1. CdPt3O6 (Cmmm): r²SCAN Debye temperature from elastic constants 382.3 K
2. Rb2ThAu2Se4 (C2/m): r²SCAN (remark: without LO-TO splitting) highest phonon wavenumber at q = 0 (without LO–TO splitting) 183 1/cm